Calculated properties

Formula & Symmetry & Case & Method & Remark & Result & experiment \\
\hline
orthorhombic ordered CaSn$_{0.5}$Ge$_{0.5}$(010) slab & Amm2, orthorhombic & thickness t = 7.1 Å & optB88-vdW & doubtful & work function φ 2.96 eV & - \\
AlPO4 & P21 & (001) surface, 4.5 Å film & DFT-HSE06 & - & VBM depth below vacuum 9.60 eV & - \\
ilmenite cadmium metastannate(0001) slab & - & thickness t = 19.7 Å & DFT (LDA) & - & computed band gap 1.43 eV & bulk CdSnO3 (ilmenite, R-3): band gap 3.07 eV \\
orthorhombic ordered Mg$_{0.5}$Cd$_{0.5}$Se(110) slab & Pmn2$_{1}$, orthorhombic & thickness t = 7.6 Å & DFT-PBEsol & - & electron affinity 4.49 eV & - \\
4H-tin diselenide & - & -3% biaxial strain in the (0001) plane & PBE+D3(BJ) & - & a 3.724 Å; unit-cell parameter c 12.33 Å & - \\
SrH$_{2}$ (strontium hydride) & - & film, in (001) orientation,, t ≈ 14 Å, outermost H atoms replaced with F & DFT-PBE & - & computed band gap 2.97 eV & - \\
Al7P2As5 & R3m & neutral Al vacancy (site 4 of 7), 56-atom cell & AM05 & doubtful: the moment doesn't fit the electron count, so bands are partly filled on this k-mesh & computed largest E$_{g}$ near the Fermi energy 0.739 eV; computed E$_{LUMO}$ − E$_{HOMO}$ 0.000 eV & - \\
orthorhombic Ti$_{3}$CN$_{2}$(010) slab & Cmmm, orthorhombic & thickness t = 6.4 Å & DFT-PBEsol & - & surface energy γ 1.67 J/m² & - \\
Hg2SeTe & P3m1 & (11-20) surface, 9.1 Å film & DFT (LDA) & - & VBM depth below vacuum 5.46 eV & - \\
InTe & I4/mcm & Ga substituting for In (10-fold site), 1 in 16 & PET-OMat-S (machine-learned potential) & - & energy of substitution 0.35 eV & - \\
orthorhombic Zr$_{2}$TaNb$_{5}$N$_{5}$ & Pmm2, orthorhombic & point defect Va$_{Zr}$[0] (5-fold site), 26-atom simulation cell, with respect to the elemental phases & DFT-PBEsol & - & formation energy E$_{f}$ 3.66 eV & - \\
cubic MoNiSi(110) slab & F$\bar{4}$3m, cubic & thickness t = 9.9 Å & DFT-PBE & - & work function φ 4.75 eV & - \\